The ligand transfer F* + AlCl(CH3)2 → CH3* + AlFCl(CH3), which hands CH3 to the added Al atom (originally bonded to 5 F; already with 1 CH3 in place of as many F) on α-AlF3(01-12) with one added AlF3 unit (1.92 nm² cell) was studied in r2SCAN+rVV10, where its bond distance of the new C–Al bond in the final state equals 1.93 angstrom.